Computed values

1. Ru(0001), with a full layer of H in fcc hollows, Mo atom (in C12H31MoN4, which has no bond to the surface; bonded to 4 N) of reacted Mo(NtBu)2(NMe2)2 (turned into C12H31MoN4 (with H from the slab, with no bond to the surface)), coverage 0.63 per nm²: r2SCAN ΔSCF on r2SCAN+rVV10 geometries (remark: not checked against measurements; other products may be lower; less sure for a transition metal in a compound) initial-state part of the Mo 3d5/2 shift (relative to Mo bonded to 4 N in gaseous Mo(NtBu)2(NMe2)2, after adding the adsorbate-free surface's work function) 2.36 eV